- cubic Rb<sub>2</sub>TiF<sub>6</sub>, neutral Ti interstitial (Ti<sub>i</sub>), relative to the pure elements, supercell of 36 atoms: SevenNet-0 (machine-learned potential) formation energy 1.27 eV
- YScAl<sub>2</sub>N<sub>4</sub> [C2/m], neutral Y-on-Sc antisite defect (Y<sub>Sc</sub>), periodic cell with 32 atoms: HSE06 calculated widest gap near the Fermi level 1.835 eV, calculated gap between filled and empty levels 1.835 eV
- SnPtS<sub>4</sub> [P2/m]: HSE06+D3 calculated band gap 1.98 eV
- BaMgAsH [P3m1], (11-20) surface, 6.8 Å film: HISS calculated smallest direct gap 2.556 eV
- WCrO<sub>4</sub> [Cmmm]: r2SCAN (remark: not the ground state) density of states within about 0.2 eV of the Fermi level 0.159 states/eV per atom, spin polarisation near the Fermi level 43.25 %, largest spin moment on one atom 2.583 μB
- MoIr<sub>2</sub>, (001)-oriented film, film thickness ca. 11 Å, {0001} surface in the underlying hexagonal setting: HSE06 calculated band gap 0.00 eV
- Nb<sub>2</sub>Mo<sub>2</sub>CN<sub>3</sub> [P3m1], vanadium atom occupying a Nb lattice site (site 2 of 2), 25% V doping: PBEsol density of states within about 0.4 eV of the Fermi level 0.450 states/eV per atom
- UNi<sub>4</sub>Zn [F-43m], Hf atom occupying a U lattice site (Hf<sub>U</sub>), site fraction 1/4: PBEsol+SOC density of states within about 0.4 eV of the Fermi level 1.056 states/eV per atom
- PdSbF<sub>6</sub> [Fm-3m]: PBEsol density of states within about 0.4 eV of the Fermi level 0.375 states/eV per atom
- MgLa<sub>3</sub>Pt<sub>2</sub>AuIn<sub>2</sub> [Amm2], Ge atom occupying an In lattice site (Ge<sub>In</sub>), site fraction 1/8: HSE06 substitution energy 0.15 eV
- GaAlBAs3 [Imm2], (100) surface, 3.8 Å film: LDA ionization energy 5.18 eV
- MgNiN [P4/mmm], (110) surface, 8.8 Å film: LDA density of states within about 0.2 eV of the Fermi level 0.604 states/eV per atom, spin polarisation near the Fermi level -3.11 %, largest spin moment on one atom 0.173 μB
- chalcopyrite CuGaS2 [I-42d], Au substituting for Ga, 12.5% Au: HSE06 (remark: doubtful) net spin moment of the cell 0.000 μB
- Ti6SnSb2 [P-62m]: PBEsol elastic constant C33 145.0 GPa, elastic constant C44 52.53 GPa, Poisson's ratio (Hill average) 0.355, longitudinal speed of sound in a polycrystal 5.186 km/s, transverse speed of sound in a polycrystal 2.456 km/s, elastic Debye temperature 311.2 K
- ZnGeSbAs [I212121]: r2SCAN transverse speed of sound in a polycrystal 2.598 km/s, elastic Debye temperature 292.4 K
- Sc<sub>2</sub>IrCoGa<sub>4</sub>(0 1 0) slab [Amm2], slab thickness = 10.2 Å: PBEsol density of states within about 0.2 eV of the Fermi level 0.776 states/eV per atom
- MgSc<sub>2</sub>Au<sub>4</sub>In(11-20) slab [R-3m], slab thickness = 7.0 Å: AM05 work function 3.78 eV
- TlHgAsS<sub>3</sub> [Cmce], Ga atom occupying a Hg lattice site (Ga<sub>Hg</sub>), site fraction 1/4: TM substitution energy -0.44 eV
- NaBaAgSnSe<sub>4</sub> [I-4]: mBEEF (remark: doubtful: it includes the strain energy of another functional's geometry) formation energy -1.04 eV per atom
- HfPtGe(10-10) slab [P-62m], slab thickness = 11.6 Å: HSE06 calculated band gap 0.00 eV
- CoPdZnO<sub>4</sub> [Imma], Al atom occupying a Zn lattice site (Al<sub>Zn</sub>), site fraction 1/4: PBEsol (remark: doubtful: it relaxed to a cell whose proportions differ from the given one's by over 8%) density of states within about 0.4 eV of the Fermi level 0.329 states/eV per atom, spin polarisation near the Fermi level 10.06 %, net spin moment of the cell 0.730 μB, largest spin moment on one atom 0.392 μB
- Ca<sub>2</sub>Pd<sub>4</sub>SnGe<sub>3</sub> [C222], Ga atom occupying a Ge lattice site (Ga<sub>Ge</sub>) (4-fold site), site fraction 1/9: r2SCAN substitution energy -0.40 eV
- CsRbCd<sub>2</sub>Sb<sub>2</sub> [P4mm], In atom occupying a Cd lattice site (In<sub>Cd</sub>), site fraction 1/8: vdW-DF2 (remark: doubtful: it includes the strain energy of another functional's geometry) substitution energy -0.01 eV
- HfTiIr<sub>4</sub>Zn<sub>2</sub> [P4/mmm], Zr atom occupying a Ti lattice site (Zr<sub>Ti</sub>), site fraction 1/4: r2SCAN lattice constant a 4.384 Å, lattice constant c 6.213 Å, mean distance from the doped site to its 8 nearest neighbours 2.716 Å, change in volume per atom 1.350 %